First-principles data

[a collision-limit estimate on PBE0-D3(BJ)] gas-phase reaction AlH2(NH2) → AlH(NH2) + H (remark: not checked against measurements): log10 of an upper bound on the high-pressure rate constant in s⁻¹ (200 °C) = -20.4, log10 of an upper bound on the high-pressure rate constant in s⁻¹ (300 °C) = -13.9, log10 of an upper bound on the high-pressure rate constant in s⁻¹ (400 °C) = -9.3